Within LDA, sulfurous anhydride (SO2) in Aea2 (2 GPa) is found to have a calculated energy band gap of 1.73 eV. Ba2PtCuSb2 in Amm2 was studied in vdW-DF-C09, where its calculated energy band gap equals 0.00 eV. Y2RuZn2 in I4/mmm (on the lattice of Sc2RuZn2) was studied in PBEsol, where its ρλ along the c-axis equals 9.820 10⁻¹⁶ Ω m². Within PBEsol, KNa2TlBr3Cl in Pm is found to have a G_VRH of 9.53 GPa, a VRH Young's modulus of 24.68 GPa, a maximum zone-centre phonon frequency ω_max of the modelled cell of 170.9 cm^-1, an excess enthalpy over a mechanical mixture of P2/m KNa2TlCl4 and P2/m KNa2TlBr4 of 4.263 meV per atom, a VRH Poisson's ratio of 0.294 and a longitudinal wave velocity of the polycrystalline aggregate of 2.867 km s⁻¹. MgPbSn4Se6 in P2/m (shear strain of +2.4% between the [001] and [010] directions) was studied in PBEsol, where its E_strained − E_unstrained equals 1.994 meV per atom and its shear stress component equals 1.030 GPa. Within optB88-vdW, yavapaiite-type SrGeP2O8 in C2/m (under uniaxial strain of -0.5% in the [010] direction) is found to have a calculated direct gap Eg,dir of 4.731 eV. Within PET-OMAD-S (machine-learned potential), ordered Mg0.2Cd0.8S in I-4m2 is found to have a lowest ω_opt(Γ) (< 0 if imaginary) of 41.18 cm^-1. Within r2SCAN, PoAlGaTe4 in I-4 is found to have a low-frequency dielectric constant of 16.8. Within r2SCAN, YCN2F in Cmcm is found to have a formation energy of -1.93 eV atom⁻¹. distrontium stannate (Sr2SnO4) in Cmce was studied in MACE-MPA-0 (machine-learned potential), where its atomic volume equals 15.3 Å3/atom. Within HSE06, Sr2HfO4 in Pbam (biaxially strained by -3% in the (001) plane) is found to have a longest center-to-vertex distance in the O coordination polyhedron of 2.166 Å and an out-of-plane strain normal to (001) of 1.792 %. Ba6ZrSe5S3 in Fmm2 was studied in rVV10 (remark: doubtful: it includes the strain energy of another functional's geometry), where its excess enthalpy over a mechanical mixture of Fm-3m Ba6ZrS8 and Fm-3m Ba6ZrSe8 equals 11.06 meV per atom. Within PBEsol, K4SnGeSe2Te2 in Pm is found to have a K0 of 16 GPa. Within LAK, Ba2ZrTiN4 in P4mm (biaxially strained by +2.4% in the (001) plane) is found to have an atomic volume of 18.0 Å3/atom. Sc3Zn2In in P4/mmm was studied in HSE06, where its calculated energy band gap equals 0.00 eV. Cu2MnSiSe4 in I-42m (under biaxial strain of +1.6% in the (001) plane, other dimensions fixed) was studied in PBEsol (remark: without LO-TO splitting), where its ω_max(Γ) equals 376 cm^-1.